Computed values

## ZrPb3Na2S6 (space group C2/m, No. 12)
r²SCAN with spin–orbit coupling results
SOC-induced valence-band spin splitting: 0.00 meV
VB spin-splitting coefficient α: 0.00 eV Å
conduction-electron spin splitting: 0.00 meV
k-linear conduction-band spin-splitting coefficient: 0.00 eV Å

## La4GeTe3 (space group Cmmm)
r²SCAN+rVV10 results
formation enthalpy: -1.7 eV/atom

## Ca2Ge2Si (space group C2/m, No. 12)
DFT (r2SCAN) results
volume-normalized absorption cross section of a small nanosphere in water (400–700 nm): 12 μm²/μm³
volume-normalized absorption cross section of a small nanosphere in water (700–1350 nm): 5.9 μm²/μm³

## Ga5Ag3Sr2 (space group Ibam, No. 72)
DFT (r2SCAN) results
plasma frequency: 4.07 eV
rms electron group velocity at E_F: 5.95 ×10⁵ m/s
figure of merit ρ_0λ: 18.8 ×10⁻¹⁶ Ω m²
min. plasma freq.: 3.89 eV
ω_p,max: 4.38 eV
best-axis ρλ: 16.0 ×10⁻¹⁶ Ω m²